DFT results

Calculations on ordered Mg0.4Zn0.6O (space group No. 44) with SevenNet-0 (machine-learned potential) yield a bulk elastic modulus of 123 GPa.

Calculations on cobalt disilicide (CoSi2) (space group No. 191) with SCAN yield a density of states within about 0.2 eV of the Fermi energy of 0.884 states/eV per atom and a mean magnitude of the group velocity on the Fermi surface of 3.886 10⁵ m/s.